DFT results

SrGaSn (space group P-6m2) by DFT-r2SCAN → ⟨q_Bader⟩(Sr) 1.37 e, ⟨q_Bader⟩(Ga) -0.56 e, ⟨q_Bader⟩(Sn) -0.81 e
palladium rhodium telluride (PdRh2Te6) (space group C2/m, #12) by r2SCAN+rVV10 → ⟨q_Bader⟩(Pd) -0.17 e, ⟨q_Bader⟩(Rh) -0.21 e, ⟨q_Bader⟩(Te) 0.10 e
MgMn6O12 (space group Cc) by r2SCAN+U → ⟨q_Bader⟩(Mg) 1.76 e, ⟨q_Bader⟩(Mn) 1.96 e, ⟨q_Bader⟩(O) -1.13 e
BaYCuCoO5 (space group P4mm, #99) by r2SCAN+U → ⟨q_Bader⟩(Ba) 1.58 e, ⟨q_Bader⟩(Y) 2.25 e, ⟨q_Bader⟩(Cu) 1.10 e, ⟨q_Bader⟩(Co) 1.58 e, ⟨q_Bader⟩(O) -1.30 e
NiRhPd (space group I4mm) by DFT-r2SCAN → ⟨q_Bader⟩(Ni) 0.26 e, ⟨q_Bader⟩(Rh) -0.08 e, ⟨q_Bader⟩(Pd) -0.18 e
intermetallic Ca4RhAg2 (space group R-3m, #166) by DFT-r2SCAN → ⟨q_Bader⟩(Ca) 1.28 e, ⟨q_Bader⟩(Rh) -1.78 e, ⟨q_Bader⟩(Ag) -1.67 e
PbGdAgS3 (space group C2/m) by DFT-r2SCAN → ⟨q_Bader⟩(Ag) 0.38 e, ⟨q_Bader⟩(Pb) 1.15 e, ⟨q_Bader⟩(Gd) 1.92 e, ⟨q_Bader⟩(S) -1.15 e
intermetallic La5Co2Zn (space group I4/mcm, #140) by DFT-r2SCAN → ⟨q_Bader⟩(La) 0.87 e, ⟨q_Bader⟩(Co) -1.46 e, ⟨q_Bader⟩(Zn) -1.42 e
intermetallic ScZrGa4 (space group Imm2, #44) by DFT-r2SCAN → ⟨q_Bader⟩(Sc) 1.45 e, ⟨q_Bader⟩(Zr) 1.27 e, ⟨q_Bader⟩(Ga) -0.68 e
intermetallic Ca3In2Ga9 (space group Immm, #71) by DFT-r2SCAN → ⟨q_Bader⟩(Ca) 1.37 e, ⟨q_Bader⟩(In) -0.14 e, ⟨q_Bader⟩(Ga) -0.42 e
LiSrScF6 (space group P-31c) by DFT-r2SCAN → ⟨q_Bader⟩(Li) 0.92 e, ⟨q_Bader⟩(Sr) 1.76 e, ⟨q_Bader⟩(Sc) 2.24 e, ⟨q_Bader⟩(F) -0.82 e
intermetallic PdAuZnAl (space group P4mm, #99) by DFT-r2SCAN → ⟨q_Bader⟩(Pd) -1.22 e, ⟨q_Bader⟩(Au) -1.19 e, ⟨q_Bader⟩(Zn) 0.50 e, ⟨q_Bader⟩(Al) 1.92 e